{"compound": "orthorhombic Ta2Pt3Se4S4", "space_group": "Pbam, #55", "method": "r2SCAN+rVV10", "computed bandgap energy [eV]": 0.73}
{"compound": "triclinic (SF6)(F2)", "space_group": "P-1, #2", "method": "DD-r2SCANH", "computed bandgap energy [eV]": 12.97}
{"compound": "YHO", "space_group": "Pnma", "method": "r2SCAN meta-GGA", "computed bandgap energy [eV]": 3.26, "lab value": "YHO (fcc): optical gap 3.6 eV (film, direct allowed transitions, approximate value)"}
{"compound": "Cr2Be3Si", "space_group": "P4332", "system": "no spin", "method": "r2SCAN meta-GGA", "computed bandgap energy [eV]": 0.00}
{"compound": "LiMg2ZnInO5", "space_group": "Cm", "method": "HSE06 hybrid DFT", "computed bandgap energy [eV]": 4.09}
{"compound": "orthorhombic InAlN2", "space_group": "Pna2_1, #33", "method": "HSE06 hybrid DFT", "computed bandgap energy [eV]": 2.78, "lab value": "Al0.5In0.5N (alloy, wurtzite, P63mc): optical gap 2.56 eV (film, sputtered on sapphire, degenerate n-type 10^20-10^21 cm-3, Burstein-Moss shifted)"}
{"compound": "orthorhombic CdZnSn2N4", "space_group": "Pmn2_1, #31", "method": "HSE06 hybrid DFT", "computed bandgap energy [eV]": 0.88}
{"compound": "cubic CaZn3Ti4O12", "space_group": "Im-3, #204", "method": "HSE06 hybrid DFT", "computed bandgap energy [eV]": 3.62}
{"compound": "monoclinic AgVMoTeO8", "space_group": "P2_1/c, #14", "method": "HSE06 hybrid DFT", "computed bandgap energy [eV]": 3.12}
{"compound": "monoclinic Cu2HgZn5Al2Te10", "space_group": "C2, #5", "method": "DD-RSH-CAM with spin-orbit coupling", "computed bandgap energy [eV]": 2.05}
{"compound": "cubic Cs2KLaH6", "space_group": "Fm-3m, #225", "method": "HSE06 hybrid DFT", "computed bandgap energy [eV]": 3.34}
{"compound": "monoclinic CsSc3Nb2W2O16", "space_group": "P2/c, #13", "method": "HSE06 hybrid DFT", "computed bandgap energy [eV]": 4.90}
{"compound": "Au2Ge5", "space_group": "Pmma", "method": "r2SCAN meta-GGA", "computed bandgap energy [eV]": 0.00}
{"compound": "orthorhombic AlNbMoO6", "space_group": "Cmmm, #65", "method": "HSE06 hybrid DFT", "computed bandgap energy [eV]": 1.39}
{"compound": "monoclinic SbAsO4", "space_group": "P2_1/m, #11", "method": "HSE06 hybrid DFT", "computed bandgap energy [eV]": 4.79}
{"compound": "monoclinic Mg2AlGeAs3Te", "space_group": "P2_1, #4", "method": "HSE06 hybrid DFT", "computed bandgap energy [eV]": 1.10}
{"compound": "hexagonal K2Mo6Se3S3", "space_group": "P-6, #174", "method": "r2SCAN+rVV10", "computed bandgap energy [eV]": 0.00}
{"compound": "hexagonal LaNi2", "space_group": "P6_3/mmc, #194", "method": "r2SCAN meta-GGA", "computed bandgap energy [eV]": 0.00, "lab value": "LaNi2 (phase not stated): band gap 0 eV (a metal, no gap)"}
{"compound": "MgCdTe2", "space_group": "P-4m2", "method": "HSE06 hybrid DFT", "computed bandgap energy [eV]": 1.97}
{"compound": "KHfAsSe", "space_group": "R3m", "method": "HSE06 hybrid DFT", "computed bandgap energy [eV]": 1.10}
{"compound": "orthorhombic silicon carbide", "space_group": "Aem2, #39", "method": "HSE06 hybrid DFT", "computed bandgap energy [eV]": 3.25, "lab value": "SiC (21R): band gap 2.85 eV (4 K, indirect, exciton energy gap (exciton binding energy not added))"}
{"compound": "rhombohedral strontium orthoarsenate", "space_group": "R-3m, #166", "method": "HSE06 hybrid DFT", "computed bandgap energy [eV]": 6.23}
{"compound": "Zn16TcP7N24", "space_group": "Pm", "method": "r2SCANh", "computed bandgap energy [eV]": 1.48}
{"compound": "tetragonal LaCo2Ga5", "space_group": "P4/mmm, #123", "method": "r2SCAN meta-GGA", "computed bandgap energy [eV]": 0.00}